DFT results

## Pd2AuZn (110) surface (Fm-3m, no. 225), 11.0 Å film
WC results
workfunction: 4.92 eV

## SrNi4Sn2, (101) slab, about 8 Å thick, with Pd for the outermost Ni
r²SCAN results
workfunction: 3.61 eV